Sn3GeO8 in C2/c, No. 15; HSE06 hybrid DFT; calculated energy band gap: 3.23 eV
Ca2As2O7 in C2, No. 5; r2SCAN+rVV10; density ρ: 3.63 g/cc; decomposition energy (negative if stable): 20 meV per atom; atomisation energy per atom: 5.08 eV per atom
Sr4Co3TeO12 in R-3, No. 148; r2SCAN+U (remark: the crystal is unstable); energy required to liberate one O2 molecule: -3.19 eV per molecule
LiGaSe2 in P41212, No. 92; r2SCAN+rVV10, without spin-orbit coupling, over all directions; electron effective mass m*: 0.38 mₑ